Simulation summary

compound; space group; system; functional; remark; substitution energy E_sub [eV]
Ga4Te3Se; P3m1; Br substituting for Te (site 2 of 3), 1 in 12; vdW-DF-cx; doubtful: it includes the strain energy of another functional's geometry; -0.1
TiSSe; P3m1, #156; chlorine atom occupying a selenium lattice site, 1 in 9; SevenNet-l3i5 (machine-learned potential); doubtful: it includes the strain energy of another functional's geometry; -0.9
Sc₃BIn; R3̄m, #166; carbon atom occupying a boron lattice site, 1 in 7; PET-OMat-S (machine-learned potential); -; -1.5
MoP₂; P6₃/mmc, #194; tantalum atom occupying a molybdenum lattice site, 1 in 8; PET-OMat-S (machine-learned potential); -; -0.1
Os₂ThSi₂; I4/mmm, #139; ruthenium atom occupying an osmium lattice site, 1 in 10; GGA-PBEsol; -; -0.5
Mg₃SSeTe; P3m1, #156; antimony atom occupying a magnesium lattice site (next to 1 S and 3 Se), 1 in 12; SCAN; doubtful: it includes the strain energy of another functional's geometry; 4.3
ordered Mg₀.₅Cd₀.₅Se₀.₂₅Te₀.₇₅; Amm2, #38; bismuth atom occupying a selenium lattice site, 1 in 4; PET-OMat-S (machine-learned potential); -; 2.3
Zr3GeO8; I-42m; Y substituting for Zr (8-fold site), 1 in 6; r2SCAN meta-GGA; doubtful: it includes the strain energy of another functional's geometry; 2.3
Ta2AgAl5; P4/mmm; Pb substituting for Ag, 1 in 4; GGA-PBE; -; -0.1
famatinite-type Cu₃AsSe₄; -; germanium atom occupying an arsenic lattice site, 1 in 4; PET-MAD-S 1.6 (machine-learned potential); -; -1.0
MgPbSeTe; R3m, #160; bismuth atom occupying a lead lattice site, 1 in 7; PET-OMat-S (machine-learned potential); -; 0.8
Ga₅InN₆; P3m1, #156; silicon atom occupying a gallium lattice site (site 1 of 5), 1 in 15; r2SCAN meta-GGA; -; 0.0